(000-1)-oriented 4H-SiC in which every outermost carbon atom carries one hydrogen atom, etch step (*Si)CH3 + H(g) → *Si• + CH4(g) (H• breaking the last C-Si back bond, from the C side; once the site has reacted with 2 H2), computational cell spanning 0.98 nm² in the surface plane
functional: r2SCAN+rVV10
remark: on the hexagonally stacked one of this polytype's two terraces; charges from the smooth valence density
q_Bader(reacting Si) at the TS: 2.46 e
q_Bader(reacting C) at the TS: -0.39 e
q_Bader(reacting H) at the TS: -0.12 e